DFT results

r²SCAN run on InGa3P3As (P3m1) finished: calculated bandgap = 1.14 eV
GGA-PBEsol run on MgNiTi2O6 (R3), biaxially strained by +1% in the (0001) plane finished: a = 5.070 Å, cell parameter along the c axis = 13.64 Å, crystallographic density Dx = 4.508 g/cc, mean nearest-neighbour distance = 1.908 Å, shortest Ti–X distance (X in the first shell) = 1.872 Å, first-shell Ti bond distance (max.) = 2.103 Å
LDA run on TaV2W3 (Cmmm), +0.75% strain applied along the [100] axis finished: a = 3.124 Å, unit cell dimension b = 4.436 Å, cell parameter along the c axis = 12.85 Å, crystallographic density Dx = 15.55 g/cc, mean nearest-neighbour distance = 2.609 Å, shortest V–X distance (X in the first shell) = 2.588 Å
BLYP+D3 run on CsCuCl3 (C2221), biaxially strained by +0.5% in the (001) plane (remark: doubtful: the gap is so narrow that the bands may be inverted) finished: direction-averaged hole mass mh (harmonic mean) = 2.070 m₀